First-principles data

In1 N2 Sb1 Zr4 (space group P-6m2, #187) by r²SCAN → energy of formation -1.21 eV/atom
Hg1 Re1 Ti2 (space group P4/mmm, #123) by r²SCAN → energy of formation -0.33 eV/atom
La2Cu15Al2 (space group R-3m) by r²SCAN → energy of formation -0.14 eV/atom
La5Cu2Zn (space group I4/mcm) by r²SCAN → energy of formation -0.14 eV/atom
Au2 Zn1 Zr3 (space group P4/mmm, #123) by r²SCAN → energy of formation -0.44 eV/atom
V4C2As (space group Pnma) by r²SCAN → energy of formation -0.60 eV/atom
VMnCo4Si2 (space group R-3m) by r²SCAN → energy of formation -0.49 eV/atom
La5O4(TeO3)2Cl3 (space group C2/m) by r²SCAN → energy of formation -2.91 eV/atom
Gd1 In1 O4 Rb2 (space group P-3m1, #164) by r²SCAN → energy of formation -2.28 eV/atom
P1 S5 Y7 (space group C2/m, #12) by r²SCAN → energy of formation -2.01 eV/atom
C3 N2 Nb1 Ti4 (space group R-3m, #166) by r²SCAN → energy of formation -1.32 eV/atom
Cs2 Se5 (space group C2/m, #12) by r2SCAN+rVV10 → energy of formation -0.74 eV/atom
Cs1 F6 K2 U1 (space group R3, #146) by r2SCAN+U → energy of formation -3.34 eV/atom
Ag2 Ba5 In1 (space group I4/mcm, #140) by r²SCAN → energy of formation -0.30 eV/atom
MgVB3 (space group Cmcm) by r²SCAN → energy of formation -0.45 eV/atom
Na3La2CeS6 (space group C2/m) by r2SCAN+rVV10 → energy of formation -2.11 eV/atom